Ga4Te3Se (P3m1), P(Te) center (site 2 of 3), 1 out of 12 by r2SCAN+D3(BJ) (remark: doubtful: the moment doesn't fit the electron count, so bands are partly filled on this k-mesh) → net spin moment of the cell 0.556 μB, largest spin moment on one atom 0.045 μB
ferroelectric LiTaO3 (R3c), neutral Ta(Li) center, 40 atoms per supercell by WC → net spin moment of the cell 1.999 μB, largest spin moment on one atom 0.726 μB
ZnTe, neutral H(i) center, 32 atoms per supercell by DFT-PBEsol (remark: doubtful) → net spin moment of the cell 0.291 μB, largest spin moment on one atom 0.025 μB
PtSe2, In(Pt) center in a sheet, doped with 8.33% indium by DFT-PBEsol (remark: doubtful) → net spin moment of the cell 0.499 μB, largest spin moment on one atom 0.036 μB
C (R-3m), neutral Va(C) center (site 2 of 2), 36 atoms per supercell by rVV10 (remark: doubtful: the moment doesn't fit the electron count, so bands are partly filled on this k-mesh) → net spin moment of the cell 1.556 μB, largest spin moment on one atom 0.159 μB
BiSbSTe2, As(Te) center (next to 3 Sb) in a sheet, doped with 7.14% arsenic by DFT-PBEsol (remark: doubtful: the k-mesh, or the interpolation on it, may be too coarse) → net spin moment of the cell 0.429 μB, largest spin moment on one atom 0.023 μB
SrHF (I-4m2), O(F) center, +0.75% biaxial strain in the (001) plane, 1/8 doping by DFT-PBEsol → net spin moment of the cell 1 μB, largest spin moment on one atom 0.418 μB
W2S3Se (P3m1), neutral W-on-Se antisite, 24-atom cell by DFT-PBE → net spin moment of the cell 2 μB, largest spin moment on one atom 1.846 μB
GaAlO3 (R-3), Zn(Al) center, doped with 7.14% zinc by DFT (LDA) → net spin moment of the cell 1 μB, largest spin moment on one atom 0.128 μB
CsCl-type KBr, Te(Br) center, 1 out of 16 by DFT-r2SCAN → net spin moment of the cell 0.999 μB, largest spin moment on one atom 0.414 μB
In3GaSe2S2 (P3m1), neutral Va(In) center (site 2 of 3), biaxial ε_∥ = +1.5% on (0001), 32 atoms/cell by PBE+D3(BJ) (remark: doubtful: the moment doesn't fit the electron count, so bands are partly filled on this k-mesh) → net spin moment of the cell 0.543 μB, largest spin moment on one atom 0.036 μB
LaYNb2O8 (C2), neutral Nb vacancy (site 2 of 2), 24-atom cell by mBJ → net spin moment of the cell 1 μB, largest spin moment on one atom 0.463 μB
Zr3Si3N8 (R3), C(N) center (next to 3 Si), 1 out of 16 by DFT-PBE → net spin moment of the cell 1 μB, largest spin moment on one atom 0.392 μB
ScVSi2S2 (P4mm), In(Si) center, 1 out of 8 by DFT-PBEsol (remark: doubtful) → net spin moment of the cell 1.434 μB
1T-HfS2, Sc(Hf) center, +3% biaxial strain in the (0001) plane, 1/9 doping by DFT (LDA) (remark: doubtful: the moment doesn't fit the electron count, so bands are partly filled on this k-mesh) → net spin moment of the cell 0.607 μB, largest spin moment on one atom 0.023 μB
Al6P5N (P31m), neutral N(i) center, 36 atoms per supercell by vdW-DF → net spin moment of the cell 1 μB, largest spin moment on one atom 0.569 μB